Computed values

At the r²SCAN level, HfMo2N3 (P63/mmc) shows a unit-cell parameter a of 2.918 Å, a c of 17.20 Å, a density of 10.80 g/cm3, a mean distance to the closest neighbouring atom of 2.203 Å, a distance from hafnium to the closest atom in its first coordination shell of 2.243 Å and a distance from Hf to its farthest first-shell neighbor of 2.243 Å.